Simulation summary

formula & theory & remark & result \\
\hline
single Co adatom on Cu(111) with Ir in a quarter of its top layer & r2SCAN+rVV10 & the added element's arrangement is assumed & distance to the nearest Ir atom (at its lowest site) 2.34 Å; height above the clean surface's outermost atom (at its lowest site) 1.84 Å; Bader charge (at its lowest site) 0.34 e; magnitude of its Hirshfeld spin moment (at its lowest site) 2.30 μB \\
adsorbed Al monomer on compressively strained Ir(111) (1.5%, biaxial) & r2SCAN+rVV10 & - & distance to the nearest Ir atom (at its lowest site) 2.44 Å; height above the clean surface's outermost atom (at its lowest site) 1.89 Å; Bader charge (at its lowest site) 1.45 e; magnitude of its Hirshfeld spin moment (at its lowest site) 0.00 μB; energy in the hcp hollow less that in the fcc hollow -0.064 eV \\